formula, space group, theory, result
orthorhombic Ru2OsIr, Pmm2, r²SCAN, net magnetization 0.00 Bohr magnetons per atom
SrN, C2/m, r²SCAN, largest local moment 0.25 μB; magnetic polarization J 0.00 T; energy gain of the FM state over the most stable alternative spin configuration -63 meV per magnetic atom
monoclinic LaFeMoO6, P2_1/m, r²SCAN, enthalpy of formation -2.50 eV per atom
Li4Pd5O12, C2/c, HSE06, calculated lowest direct bandgap 2.54 eV